Computed values

Crystal & Space group & Case & Functional & Bond length d of the most stretched Ir–Ir pair at a shear strain of 0% [Å] & Bond length d of the most stretched Ir–Ir pair at a shear strain of 1.4% [Å] & Bond length d of the most stretched Ir–Ir pair at a shear strain of 3.5% [Å] & Bond length d of the most stretched Ir–Ir pair at a shear strain of 7% [Å] & Bond length d of the most stretched Ir–Ir pair at a shear strain of 10.5% [Å] \\
\hline
Ir & Fm-3m & under a constant hydrostatic tension of 2 GPa, in shear on (111) along [11-2], other stresses relaxed, stress and strain counted from the hydrostatic state & r2SCAN & 2.723 & 2.740 & 2.768 & 2.818 & 2.872 \\